FeMoV2 (Fm-3m, no. 225), (110) slab, slab thickness = 6.2 Å by r²SCAN → electronic DOS in a window of about ±0.2 eV centered on the Fermi energy 0.963 states/eV per atom
Al12Ni (Im-3, no. 204), neutral Ni-site vacancy (VNi), nickel-rich, 52 atoms/cell by BEEF-vdW → energy of formation 2.0 eV
BaPd3Ga4 (P4/mmm) by DFT-LDA → electronic DOS in a window of about ±0.4 eV centered on the Fermi energy 0.458 states/eV per atom
NaO2Br (P2_1/c, no. 14), neutral Br-site vacancy (VBr), calculated in a cell of 32 atoms by r²SCAN → average outward movement of the atoms coordinating the defect site 1.136 Å, maximum atomic displacement in the host lattice 1.289 Å
Zn2TiHf7Ge2C4 (Cm, no. 8), near pair by HSE (remark: doubtful: it includes the strain energy of another functional's geometry) → E_int of the pair (< 0 for attraction) -0.051 eV
tetragonal zircon bismuth vanadate (I4_1/amd, no. 141), Y at the vanadium position (Y_V), sublattice concentration 1/6 by GGA-PBEsol → ΔE_sub 3.1 eV
Sn3Pd2Ca3 (P-1, no. 2), neutral Ca-site vacancy (VCa) (14-fold site), vs. pure elements, 32 atoms/cell by GGA-PBEsol → energy of formation 2.1 eV
RhLaP (I4_1md, no. 109), (110) slab, slab thickness = 7.2 Å by HSEsol+SOC → computed electronic band gap 0.0 eV [measured: bulk RhLaP (I41md): band gap = 0 eV (a metal, no gap)]